Simulation summary

scheelite-type sodium bismuth tungstate (I-4) by DFT-HSE06 -> enthalpy of formation -1.97 eV atom⁻¹
DyNi4Sn (Cmmm) by DFT-PBEsol -> mean atomic volume 14.8 Å³ per atom
RbLiZnSe2 (I-4m2) by PBEsol+D3 (remark: doubtful) -> reciprocal of the direction-averaged inverse hole effective mass 0.531 mₑ
Pd3In (Pm-3m), -1% axial strain in the [001] direction by DFT-HSE06 -> mean density of states in a window of roughly ±0.2 eV centred on EF 0.478 states/eV per atom, average band velocity magnitude at EF 5.351 10⁵ m/s, E_strain 0.103 meV per atom, σ (uniaxial, tension positive) -0.298 GPa